Computed values

Within PET-MAD-S 1.6 (machine-learned potential), a free-standing 2D crystal of NbSeI$_2$ (+1.2% in-plane biaxial strain) is found to have an energy relative to the unstrained cell of 2.103 meV/atom and a mean in-plane stress, positive in tension of 0.553 N/m. lead zirconate (#99) ((100) biaxial strain, ε = +3.6%) was studied in PBEsol, where its energy relative to the unstrained cell equals 23.04 meV/atom and its mean in-plane stress, positive in tension equals 6.503 GPa. CdZnS$_2$ (#46) ((100) biaxial strain, ε = -1.5%) was studied in Stillinger-Weber (force field), where its energy relative to the unstrained cell equals 4.433 meV/atom and its mean in-plane stress, positive in tension equals -2.200 GPa. quartz-type germanium dioxide ((0001) biaxial strain, ε = +1%) was studied in rigid-ion Morse (force field), where its energy relative to the unstrained cell equals 0.357 meV/atom and its mean in-plane stress, positive in tension equals 0.337 GPa. Within PBE, tetragonal PbTiO3 (P4mm) (+2.4% biaxial strain in the (100) plane) is found to have an energy relative to the unstrained cell of 4.639 meV/atom and a mean in-plane stress, positive in tension of 2.372 GPa. Within PBEsol, Sr$_2$CaF$_6$ (#71) ((001) biaxial strain, ε = +2.4%) is found to have an energy relative to the unstrained cell of 6.746 meV/atom and a mean in-plane stress, positive in tension of 2.909 GPa. Ge5Si (P3m1) (+2% biaxial strain in the (0001) plane, other dimensions held) was studied in PBEsol, where its energy relative to the unstrained cell equals 9.762 meV/atom and its mean in-plane stress, positive in tension equals 3.288 GPa. Rb2PdTe2 (Immm) (+3% biaxial strain in the (001) plane, other dimensions held) was studied in LDA, where its energy relative to the unstrained cell equals 12.71 meV/atom and its mean in-plane stress, positive in tension equals 2.079 GPa. W3MoO12 (I4mm) (+2.4% biaxial strain in the (001) plane) was studied in PBEsol (remark: doubtful), where its energy relative to the unstrained cell equals 22.17 meV/atom. Within Tersoff (force field), α-quartz SiO2 (P3221) (-1.5% biaxial strain in the (0001) plane, other dimensions held) is found to have an energy relative to the unstrained cell of 3.132 meV/atom and a mean in-plane stress, positive in tension of -2.545 GPa. Within PBEsol, BaZrPI (R3m) (-2.4% biaxial strain in the (10-10) plane) is found to have an energy relative to the unstrained cell of 7.328 meV/atom and a mean in-plane stress, positive in tension of -1.812 GPa. In2Ga2SSe3 (P3m1) (-2% uniaxial strain along [11-20]) was studied in SevenNet-0+D3(BJ) (machine-learned potential), where its energy relative to the unstrained cell equals 1.906 meV/atom and its uniaxial stress, positive in tension equals -1.171 GPa.